Calculated properties

- gas-phase reaction Cd(OiPr)2 → Cd(OH)(OiPr) + propene: transition-state theory on CCSD(T)//PBE0-D3(BJ) (remark: not checked against measurements) log10 of the first-order rate coefficient at the high-pressure limit, in s⁻¹, at 200 °C -13.8, log10 of the first-order rate coefficient at the high-pressure limit, in s⁻¹, at 300 °C -8.9, log10 of the first-order rate coefficient at the high-pressure limit, in s⁻¹, at 400 °C -5.4
- MoO₂I₂* → MoO₂I* + I* on the Si-terminated (101̄1) surface of hexagonal MoSi₂: harmonic transition-state theory on optB88-vdW//rev-vdW-DF2 (remark: the same calculation in rev-vdW-DF2 missed its lab check on barriers; the surface itself rearranges; it probably has a faster way to split) log10 of the site-normalized backward rate constant in s⁻¹ at unit coverages, 300 °C 7.0
- tetragonal (P42/nmc) Hf₀.₅Zr₀.₅O₂ doped with 6.25 at.% Si (cation basis), clamped to the polar phase's (001) plane at +1% biaxial strain, in its own lowest orientation, one quasi-random Hf15Zr15Si2O64 cell: r2SCAN+rVV10 (remark: not checked against measurements; the tetragonal cell is distorted, and is tetragonal only on average) theoretical E_gap (counting any defect levels) 4.64 eV
- gas-phase ion-pair formation e⁻ + TaCl4(OMe) → TaCl4⁻ + OCH3⁺ (rearranged) + e⁻: ωB97M-V//ωB97X-D3(BJ) (remark: not checked against measurements; far from the other functionals; a ground state's spin is unsure) 0 K thermochemical limit for the reaction 9.19 eV
- Si(100)-(2×1), with one Cl on each dimer atom, reaction BCl3 → BCl2* + Cl* (opening one of the surface's Si-Si bonds), 1.18 nm² cell: HSE06-D3(BJ)//r2SCAN+rVV10 (remark: not checked against measurements) reaction energy to the adsorbed products, relative to the separated reactants 1.65 eV
- gaseous Cu(acac)(N2), name: (acetylacetonato)(dinitrogen)copper: r2SCAN-D4//ωB97X-D3(BJ) (remark: not checked against measurements) adiabatic ionization energy 7.95 eV
- SiBrCl₂ on Si-terminated tetragonal WSi₂(112): rev-vdW-DF2 (remark: some starts fell apart, so it may be short-lived) net adsorbate charge (Bader partitioning of the electron density) -0.29 e, Δφ on adsorption at 1.24 nm² per adsorbate 0.37 eV, highest harmonic vibrational frequency of the adsorbate 535 cm-1
- wz-AlN with a cation-site In concentration of 33.3%, (0001) film at -1% biaxial strain, one quasi-random Al32In16N48 cell, single domain: DFT-LDA (remark: not checked against measurements) elastic stiffness coefficient c11 (Voigt notation) 336 GPa, elastic stiffness coefficient c12 (Voigt notation) 144 GPa, elastic stiffness coefficient c13 (Voigt notation) 111 GPa, elastic stiffness coefficient c33 (Voigt notation) 355 GPa, elastic stiffness coefficient c44 (Voigt notation) 82 GPa